First-principles data

[r2SCAN+SOC] Li3CdTi4Al4Ga4 (Fmm2) (remark: doubtful: it includes the strain energy of another functional's geometry): ΔH_mix relative to CdTiAlGa (Pmm2) and LiTiAlGa (Pmm2) = 9.118 meV atom⁻¹